Calculated properties

| Compound | Space group | Theory | Formation energy per atom [eV per atom] |
|---|---|---|---|
| TaNb2Ti2N5 | P3m1 | BEEF-vdW | -1.19 |